compound, symmetry, system, experiment, method, remark, result
rhombohedral Sr2PtAl, "R3m, no. 160", -, -, DFT (LDA), -, density of states within about 0.2 eV of the Fermi level 0.800 states/eV per atom; mean Fermi velocity 4.204 10⁵ m/s
orthorhombic Ru5Co, "Cmmm, no. 65", -, -, DFT-r2SCAN, -, density of states within about 0.2 eV of the Fermi level 1.035 states/eV per atom
Au2CuSb, P4/mmm, on the lattice of Au2CuBi, -, MS0, doubtful, density of states within about 0.2 eV of the Fermi level 0.301 states/eV per atom
B20 MnSi, P213, at 15 GPa, "MnSi (cubic B20, P213) at ambient pressure: ordered moment = 0.4 μB (for Mn, helimagnetic ordered state)", DFT-r2SCAN, -, density of states within about 0.2 eV of the Fermi level 0.381 states/eV per atom; spin polarisation near the Fermi level -85.57 %; largest spin moment on one atom 1.102 μB
orthorhombic PdSn3, "Pmmn, no. 59", "(001) biaxial strain, ε = +0.5%", -, DFT-PBEsol, "doubtful: the k-mesh, or the interpolation on it, may be too coarse", density of states within about 0.2 eV of the Fermi level 0.447 states/eV per atom
monoclinic HfZrI4Cl2, "C2, no. 5", "(001) biaxial strain, ε = -1%", -, r²SCAN+D3(BJ), doubtful, density of states within about 0.2 eV of the Fermi level 0.325 states/eV per atom
KCaNb2O6, Cmmm, +1.5% shear strain between [010] and [001], -, DFT-r2SCAN, -, density of states within about 0.2 eV of the Fermi level 0.183 states/eV per atom; energy relative to the unstrained cell 0.765 meV/atom; shear stress 1.209 GPa
tetragonal Pd6NiBi, "P4/mmm, no. 123", uniaxial strain ∥ [001]: -1%, -, DFT-r2SCAN, -, density of states within about 0.2 eV of the Fermi level 1.003 states/eV per atom; spin polarisation near the Fermi level -48.42 %; largest spin moment on one atom 1.163 μB
monoclinic Cu2HgGeSe3Te, "Cm, no. 8", uniaxial strain ∥ [010]: +3.6%, -, DFT-r2SCAN, -, "density of states within about 0.2 eV of the Fermi level 0.071 states/eV per atom; energy relative to the unstrained cell 5.646 meV/atom; uniaxial stress, positive in tension 2.073 GPa"
Ba2FeTaO6, P4/mmm, "+1.6% biaxial strain in the (001) plane, other dimensions held", -, DFT-PBEsol, not the ground state, "density of states within about 0.2 eV of the Fermi level 0.248 states/eV per atom; spin polarisation near the Fermi level -50.49 %; largest spin moment on one atom 3.455 μB; energy relative to the unstrained cell 7.851 meV/atom; mean in-plane stress, positive in tension 6.038 GPa"
tetragonal Zr3Ru2Pt, "P4/mmm, no. 123", "(001) biaxial strain, ε = +1%", -, LAK, -, density of states within about 0.2 eV of the Fermi level 0.631 states/eV per atom
tetragonal LuScSi, "I4/mmm, no. 139", "(001) biaxial strain, ε = -2%", -, DFT-PBEsol, -, "density of states within about 0.2 eV of the Fermi level 1.267 states/eV per atom; energy relative to the unstrained cell 9.074 meV/atom; mean in-plane stress, positive in tension -3.271 GPa"
rhombohedral titanium(IV) sulfide, "R-3m, no. 166", pressurized to 1 GPa, -, BEEF-vdW, -, density of states within about 0.2 eV of the Fermi level 0.116 states/eV per atom
tetragonal In4AgAl3, "P4/mmm, no. 123", -, -, vdW-DF3-opt1, -, density of states within about 0.2 eV of the Fermi level 0.414 states/eV per atom
tetragonal TiTaNiSi5, "P4/mmm, no. 123", -, -, vdW-DF, -, density of states within about 0.2 eV of the Fermi level 0.594 states/eV per atom
tetragonal HgFeRh4Al2, "P4/mmm, no. 123", -, -, N12, -, density of states within about 0.2 eV of the Fermi level 0.348 states/eV per atom; spin polarisation near the Fermi level -40.86 %; largest spin moment on one atom 3.026 μB
tetragonal CuGaSb, "I4mm, no. 107", -, -, r²SCAN+SOC, -, density of states within about 0.2 eV of the Fermi level 0.377 states/eV per atom; mean Fermi velocity 9.296 10⁵ m/s
hexagonal Fe6BSi2, "P-62m, no. 189", -, -, DFT-PBEsol, -, density of states within about 0.2 eV of the Fermi level 0.618 states/eV per atom; spin polarisation near the Fermi level -36.81 %; shear modulus (Hill average) 98.87 GPa; Young's modulus (Hill average) 257.6 GPa; elastic constant C11 352.2 GPa; elastic constant C12 184.3 GPa
tetragonal Ca2Ti2As2OCl2, "I4/mmm, no. 139", -, -, DFT-PBEsol, -, density of states within about 0.2 eV of the Fermi level 0.482 states/eV per atom; largest spin moment on one atom 0.000 μB
orthorhombic Sr4GaSi3, "Pmm2, no. 25", -, -, DFT-PBEsol, -, density of states within about 0.2 eV of the Fermi level 0.391 states/eV per atom
Cu3Au-type TiPt3, -, uniaxial strain ∥ [110]: -1%, -, WC, doubtful, density of states within about 0.2 eV of the Fermi level 0.472 states/eV per atom; mean Fermi velocity 2.388 10⁵ m/s
Ir5Ni4, I4/mmm, on the lattice of Co5Ni4, -, DFT-r2SCAN, -, density of states within about 0.2 eV of the Fermi level 1.310 states/eV per atom
orthorhombic Ta3NbW2Ag2, "Pmm2, no. 25", -, -, DFT-PBEsol, -, density of states within about 0.2 eV of the Fermi level 0.850 states/eV per atom
orthorhombic Sr3PtAl2InPb2, "Amm2, no. 38", -, -, rMS-RPBEl, -, density of states within about 0.2 eV of the Fermi level 0.389 states/eV per atom